Calculated properties

| Compound | System | Theory | Remark | ETS(covered) − ETS(clean), both relative to the gas phase [eV] |
|---|---|---|---|---|
| reaction Ru(EtCp)2* → Ru(cyclo[C(CHCH3)CHCHCHCH])(EtCp)* + H* on Ru(0001) precovered with 7.5 NH per nm² | 1.59 nm² of surface per periodic cell | rev-vdW-DF2 | this method missed its lab check on clean surfaces' barriers; it binds differently on the clean surface | 1.14 |
| reaction Mo(cyclo[CCHCHCHCHCH])* → Mo* + cyclo[CCHCHCHCHCH]* on Mo(321) precovered with 7.2 C per nm² | 1.11 nm² of surface per periodic cell | r²SCAN+rVV10//rev-vdW-DF2 | the same calculation in rev-vdW-DF2 missed its lab check on clean surfaces' barriers; the barrier may be far too high, as the path may not begin at the reactant's lowest pose; the surface itself rearranges | -0.12 |